| Crystal | Space group | Theory | Remark | Enthalpy of mixing ΔH_mix from the R3̄m end members In₃S₄ and Ga₃S₄ [meV per atom] |
|---|---|---|---|---|
| monoclinic indium gallium sulfide (In₂GaS₄) | P2₁/m | PET-OMat-S (machine-learned potential) | doubtful: it includes the strain energy of another functional's geometry | 11.53 |